At the r2SCAN+rVV10 level, C6H6MnO6S (Pnma) shows a shortest H–O distance of 0.98 Å, a shortest H–C distance of 1.08 Å, a shortest C–O distance of 1.26 Å, a NN C–C separation of 1.39 Å, a shortest C–S distance of 1.71 Å and a shortest Mn–O distance of 2.14 Å.